DFT results

Q: What does RPBE give for an ordered alloy with La substituting for 1 of 16 Mo atoms in Mo in Im-3m (uncharged Mo15La ordered cell, symmetry Pm-3m, pulled along [100] under uniaxial stress) (remark: not checked against measurements; earlier instabilities weren't tested)?
A: The ideal tensile strength (first maximum of the true stress) is 20.1 GPa, the ε_eng at peak tensile stress is 10 % and the change in ideal tensile strength relative to the pure host is -26.6 %.

Task: estimate the PBEsol result for ideal, defect-free fcc Cu (loaded normal to the (320) plane at 0 K, laterally constrained and unsheared, in its minimal cell (no slip allowed)) (remark: not checked against measurements).
Answer: ideal tensile strength (ITS, max. normal stress) 23.1 GPa